First-principles data

According to GW (G0W0@HSE06), lanthanum molybdenum oxide (LaMoO4) (C2/c) has a calculated least direct gap of 1.89 eV, a calculated band gap with spin-orbit coupling of 1.87 eV, a quasiparticle weight at valence top of 0.79 and a quasiparticle weight at conduction bottom of 0.80.
At the r²SCAN level, intermetallic SrMgNiGa (R3m) shows a volume of 23 Å³/atom.